crystal & symmetry & case & functional & remark & result & experimental value \\
\hline
ThCr2Si2-type BaRu2As2 & I4/mmm & - & mBEEF & doubtful: it includes the strain energy of another functional's geometry & E_f -0.8 eV per atom & - \\
Nb2ZrCN2 & I4/mmm, tetragonal & - & MACE-MPA-0 (machine-learned potential) & - & E_f -1.0 eV per atom & - \\
Cu2GeSTeSe & P21 & - & PET-MAD-S 1.6 (machine-learned potential) & - & bulk modulus B_0 63 GPa & - \\
SnWSe3Te & P3m1, trigonal & - & r2SCAN+rVV10 & - & calculated band gap E_g 0.0 eV & - \\
Fr2Na2TeSe & Imma & - & r2SCAN & - & electron effective mass 0.22 m_0 & - \\
LiO4Cl & I-42m & - & r2SCAN & - & electron effective mass 0.70 m_0 & - \\
strontium calcium tin sulfide Sr3Ca3SnS8 & R-3m, rhombohedral & - & rev-vdW-DF2 & - & E_f -2.0 eV per atom & - \\
V3Se2 & I4/mmm & - & rVV10 & - & lowest zone-center optical phonon frequency (negative if imaginary) 63.54 cm⁻¹ & - \\
Ag4Rb2Fr2TeSe3 & Cm, monoclinic & - & PET-MAD-S 1.6+D3(BJ) (machine-learned potential) & - & E_f -0.8 eV per atom & - \\
intermetallic CaSn2 & Cmcm, orthorhombic & - & LDA & - & E_f -0.5 eV per atom & - \\
intermetallic NbW5Mo2 & I4/mmm, tetragonal & - & WC & - & average volume per atom 16 Å^3/atom & - \\
Mo2SiP & P4mm, tetragonal & - & PBEsol & - & E_f -0.5 eV per atom & - \\
intermetallic CaZnAl4 & F-43m, cubic & - & PBEsol & - & average volume per atom 19 Å^3/atom & - \\
ZnCaOTe & P63mc, hexagonal & - & PBEsol & - & average volume per atom 21 Å^3/atom & - \\
intermetallic Mn2CoSn & F-43m, cubic & - & MACE-MPA-0 (machine-learned potential) & - & average volume per atom 14 Å^3/atom & - \\
Y2RuNiZn & Imm2 & - & r2SCAN & - & lowest zone-center optical phonon frequency (negative if imaginary) 89.56 cm⁻¹ & - \\
B1 MgO & - & (110) biaxial strain, ε_∥ = +3.6%, ε_⊥ = 0 & HSE06 & - & calculated minimum direct band gap 5.727 eV & unstrained MgO (Fm-3m): band gap 7.8 eV (direct) \\
BaAlGaO4 & P1 & - & PBEsol & - & calculated band gap E_g 3.8 eV & - \\
Ge2BiSbS5 & Cm, monoclinic & lattice fixed to that of Ge2BiSbSe5 & r2SCAN & - & lowest zone-center optical phonon frequency (negative if imaginary) -124.0 cm⁻¹ & - \\
Yb2AgRu3Si4 & C222 & - & optB88-vdW & - & density of states N(E) averaged over approximately E_F ± 0.4 eV 0.502 states/eV per atom & - \\
ordered AlAs0.25Sb0.75 & P3m1, trigonal & uniaxially strained by -1.5% along [0001] & PBEsol & - & lowest zone-center optical phonon frequency (negative if imaginary) 37.97 cm⁻¹; orientation-averaged phonon thermal conductivity at room temperature 20.99 W/mK; lattice thermal conductivity perpendicular to the c axis at room temperature 22.95 W/mK; c-axis phonon thermal conductivity κ_ph at room temperature 17.08 W/mK; isotopically pure lattice thermal conductivity κ_pure at room temperature, averaged over x, y and z 21.27 W/mK & - \\
Zr2Zn3Si & Pmm2 & on the lattice of Zr2Zn3Ga & SevenNet-0 (machine-learned potential) & without LO-TO splitting & ω_max(Γ) 337 cm⁻¹ & - \\
vanadium rhenium tungsten phosphide V3Re2WP6 & P-31m, trigonal & - & SevenNet-l3i5 (machine-learned potential) & - & bulk modulus B_0 212 GPa & - \\
NiRu2 & P-3m1 & - & PBEsol & - & E_f 0.2 eV per atom & - \\
yttrium gallium indium nitride Y3Ga2InN6 & C2/m, monoclinic & - & r2SCAN+D3(BJ)-ATM & without LO-TO splitting & ω_max(Γ) 675 cm⁻¹ & - \\
Li4NF & R-3m & - & DD-RSH-CAM & - & calculated minimum direct band gap 2.790 eV & - \\
Ba4SiGeO8 & Pmn21, orthorhombic & at p = 4 GPa & HSE06 & - & calculated band gap E_g 6.4 eV & - \\
gallium telluride Ga2Te3 & Cc, monoclinic & - & PBEsol & without LO-TO splitting & ω_max(Γ) 232 cm⁻¹ & - \\
ordered Mg0.5Hg0.5O & R-3m, rhombohedral & - & PBEsol on HSE06 bands+SOC & - & electron mobility averaged over all directions at room temperature 133.3 cm²/(V s); in-plane (basal) electron mobility at room temperature 168.6 cm²/(V s); electron mobility parallel to c at room temperature 62.76 cm²/(V s); longitudinal electron mobility (parallel to stress, 300 K) 62.76 cm²/(V s); average electron mobility perpendicular to the stress at room temperature 168.6 cm²/(V s) & - \\
intermetallic IrZn2 & Fm-3m, cubic & - & r2SCAN & - & density of states N(E) averaged over approximately E_F ± 0.2 eV 0.328 states/eV per atom; mean Fermi velocity ⟨v_F⟩ 7.289 10⁵ m/s; Drude ħω_p (rms average over x, y and z) 5.792 eV; product of resistivity and electron mean free path, averaged over directions 12.36 10⁻¹⁶ Ω m² & - \\
strontium zinc oxide Sr2ZnO3 & Pnma, orthorhombic & (100) biaxial strain, ε = +1% & PBEsol & without LO-TO splitting & ω_max(Γ) 522 cm⁻¹ & - \\
intermetallic Sc2Pd4ZnGa & P4/mmm, tetragonal & - & PBEsol & - & density of states N(E) averaged over approximately E_F ± 0.2 eV 0.545 states/eV per atom; modulus of rigidity (Hill average) 31.50 GPa; Young's modulus (Voigt–Reuss–Hill average) 88.05 GPa; elastic stiffness c11 205.4 GPa; elastic stiffness c12 86.95 GPa; elastic stiffness c13 137.4 GPa & - \\